Computed values

Formula & Space group & Functional & Result \\
\hline
LiHg2AlO4 & P2/c & hybrid DFT (HSE06) & computed lowest direct bandgap 3.54 eV \\
InCu$_{2}$Y$_{2}$ & No. 127 & DFT (r2SCAN) & net spin moment 0.00 μ_B/atom \\
ordered Ge$_{0.25}$Si$_{0.75}$H & No. 6 & DFT (r2SCAN) & density 1.90 g/cm³; E$_{coh}$ 3.35 eV atom⁻¹ \\
Ga$_{2}$NiCoGe & No. 156 & DFT (PBEsol) & formation enthalpy -0.36 eV atom⁻¹ \\
Co$_{2}$FeGe$_{4}$(31$\bar{1}$) slab & No. 12 & DFT (r2SCAN) & surface formation energy 1.23 J m-2 \\
NiZr & No. 62 & DFT (r2SCAN) & net spin moment 0.00 μ_B/atom \\
rubidium tetraselenotungstate (Rb$_{2}$WSe$_{4}$) & No. 62 & hybrid DFT (HSE06) & formation enthalpy -0.90 eV atom⁻¹ \\
IrCoBi$_{2}$Se$_{2}$ & No. 4 & r²SCAN+rVV10 & volume per atom 20.0 Å³/atom \\